PBEsol gives In2AlGaAs2P2 in Pmm2 (1 + 1 superlattice) a hole mass (harmonic mean over directions) of 0.127 m_e.